Crystal, Symmetry, Method, θ_D^el [K]
ZnHg3S3Se, Pm, Stillinger-Weber (force field), 213.3